[HISS] Ba2P (Fd-3m): theoretical band-gap energy = 0.00 eV